Simulation summary

When Sr3ZnSn3 (Imm2) (reaction: uptake_N2) is calculated with the RPA on a reaction (on r²SCAN's orbitals, with some energies from r²SCAN) (remark: from its rivals), the energy given off on taking up N2 by the RPA is 0.57 eV per molecule.

When LiPt2Al (I4/mmm) (reaction: uptake_N2) is calculated with the RPA on a reaction (on r²SCAN's orbitals), the energy given off on taking up N2 by the RPA is 1.61 eV per molecule.

When Mg3GePo4 (Pm-3m) (reaction: uptake_N2) is calculated with the RPA on a reaction (on r²SCAN's orbitals, with some energies from r²SCAN) (remark: from its rivals), the energy given off on taking up N2 by the RPA is 1.03 eV per molecule.

When half-Heusler MgCuSb (F-43m) (reaction: uptake_N2) is calculated with the RPA on a reaction (on r²SCAN's orbitals, with some energies from r²SCAN) (remark: with the correction of another form of a product), the energy given off on taking up N2 by the RPA is 1.28 eV per molecule.